DFT results

formula & case & functional & remark & adsorption energy, defined as E(adsorbate/surface) − E(surface) − E(free adsorbate) [eV] \\
\hline
IF$_{5}$ adsorbed on hydroxylated α-cristobalite SiO$_{2}$(101) with 4.9 single Si–OH groups per nm² & not dissociated, surface concentration 0.61E14 cm-2 & HSE06-D3//r2SCAN+rVV10 & the same calculation in r2SCAN+rVV10 missed its lab check & -0.70 \\
Mo(CO)6 adsorbed on Si(100)-(2×1), with one H on each dimer atom & coverage 0.85 per nm², intact & r2SCAN+rVV10 & not checked against measurements & -0.41 \\